Within r²SCAN, AgLa$_7$ [Fm$\bar{3}$m, #225] is found to have a wavelength at the reflectance minimum of 610 nm and a minimum reflectance of the dip of 72 %.
Within r²SCAN, C$_3$MoTi$_3$ [Cmcm, #63] is found to have a wavelength at the reflectance minimum of 420 nm and a minimum reflectance of the dip of 45 %.